| crystal | symmetry | case | method | remark | result |
|---|---|---|---|---|---|
| tetragonal AgMgBa | P4/nmm | - | vdW-DF-cx | - | density of states within about 0.2 eV of the Fermi energy 0.898 states/eV per atom |
| (010)-oriented orthorhombic PdRa2O3 surface | Immm | 8.2-Å-thick slab | DFT (LDA) | - | density of states within about 0.2 eV of the Fermi energy 0.427 states/eV per atom |
| (110)-oriented tetragonal Al2ZnNi3 surface | P4/mmm | 6.1-Å-thick slab | r2SCAN+rVV10 | - | density of states within about 0.2 eV of the Fermi energy 0.411 states/eV per atom |
| rhombohedral Ni3Pt2Co2 | R-3m | - | DFT (PBEsol) | - | density of states within about 0.2 eV of the Fermi energy 1.291 states/eV per atom; spin polarization near EF -72.27 %; largest local spin magnetic moment μ_spin 1.814 Bohr magnetons |
| (11-20)-oriented rhombohedral Cu3Ir surface | R-3m | 7.8-Å-thick slab | DFT (LDA) | doubtful | density of states within about 0.2 eV of the Fermi energy 0.620 states/eV per atom |
| (100)-oriented tetragonal CoIr8 surface | I4/mmm | 16.1-Å-thick slab | DFT (PBEsol) | - | density of states within about 0.2 eV of the Fermi energy 1.226 states/eV per atom; spin polarization near EF -4.54 %; largest local spin magnetic moment μ_spin 1.232 Bohr magnetons |
| (0001)-oriented trigonal Au6GeBi2 surface | P-3m1 | 12.3-Å-thick slab | MVS | doubtful | density of states within about 0.2 eV of the Fermi energy 0.292 states/eV per atom |
| (100)-oriented tetragonal PdTi2Si2 surface | P4/mbm | 12.4-Å-thick slab | optB88-vdW | - | density of states within about 0.2 eV of the Fermi energy 0.752 states/eV per atom |
| TiB | Cmcm | (100) surface, 4.9 Å film | DFT (PBEsol) | - | density of states within about 0.2 eV of the Fermi energy 0.867 states/eV per atom |
| AlPt2MgCa | - | (100)-oriented film, thickness ≈ 10 Å, Zn substituted for the outermost Al | vdW-DF3-opt1 | doubtful | density of states within about 0.2 eV of the Fermi energy 0.420 states/eV per atom |
| (10-10)-oriented hexagonal Fe3Zr2Si surface | P63/mmc | 8.5-Å-thick slab | DFT (r2SCAN) | - | density of states within about 0.2 eV of the Fermi energy 0.662 states/eV per atom; spin polarization near EF -12.94 %; largest local spin magnetic moment μ_spin 2.969 Bohr magnetons |
| (001)-oriented monoclinic CoZrScSi2 surface | C2/m | 8.2-Å-thick slab | DFT (r2SCAN) | - | density of states within about 0.2 eV of the Fermi energy 0.922 states/eV per atom |
| (100)-oriented orthorhombic CoZr2Sc surface | Pnma | 9.2-Å-thick slab | hybrid DFT (HSE06) | - | density of states within about 0.2 eV of the Fermi energy 0.840 states/eV per atom |
| Pt2W | - | (010)-oriented film, thickness ≈ 8 Å, Au substituted for the outermost Pt | hybrid DFT (HSE06) | - | density of states within about 0.2 eV of the Fermi energy 0.545 states/eV per atom |
| trigonal In3AuCo | P3m1 | - | hybrid DFT (HSE06) | - | density of states within about 0.2 eV of the Fermi energy 0.236 states/eV per atom |
| Co3Ge2 | R-3m | (10-11) surface, 8.3 Å film | DFT (r2SCAN) | - | density of states within about 0.2 eV of the Fermi energy 0.643 states/eV per atom; spin polarization near EF -23.85 %; largest local spin magnetic moment μ_spin 1.876 Bohr magnetons |
| (110)-oriented tetragonal InLa3Mg2 surface | P4/mmm | 13.8-Å-thick slab | DFT (PBEsol) | - | density of states within about 0.2 eV of the Fermi energy 1.103 states/eV per atom |
| (11-20)-oriented trigonal In2ZnLa3 surface | P-3m1 | 8.1-Å-thick slab | DFT (PBEsol) | - | density of states within about 0.2 eV of the Fermi energy 1.147 states/eV per atom |
| hexagonal InAu2Y | P63/mmc | - | DFT (r2SCAN) | - | density of states within about 0.2 eV of the Fermi energy 0.456 states/eV per atom |
| Hf2AlN | R-3m | (11-20) surface, 9.5 Å film | SOGGA | - | density of states within about 0.2 eV of the Fermi energy 0.426 states/eV per atom |
| (11-20)-oriented hexagonal PdTi2N surface | P63/mmc | 7.4-Å-thick slab | DFT (PBEsol) | - | density of states within about 0.2 eV of the Fermi energy 0.751 states/eV per atom |
| tetragonal Rb3O4F | I4/mmm | - | DFT (PBEsol) | - | density of states within about 0.2 eV of the Fermi energy 1.362 states/eV per atom; GH 10.29 GPa; Hill-averaged Young's modulus 26.98 GPa; elastic stiffness coefficient c11 40.55 GPa; elastic stiffness coefficient c12 26.78 GPa; elastic stiffness coefficient c13 8.18 GPa |
| (100)-oriented orthorhombic GaCu2Y2 surface | Immm | 8.2-Å-thick slab | DFT (PBEsol) | - | density of states within about 0.2 eV of the Fermi energy 0.919 states/eV per atom |
| VIr3 | P63/mmc | - | vdW-DF-cx | - | density of states within about 0.2 eV of the Fermi energy 0.409 states/eV per atom |